- Hf6AlAs2 in P-62m, (10-10) surface, 6.3 Å film: TM (remark: doubtful: it includes the strain energy of another functional's geometry) γ_surf 2.06 J/m2
- Ni3Ag6InSb in Cm: HSE06 average DOS within approximately ±0.4 eV of the Fermi level 0.315 states/eV per atom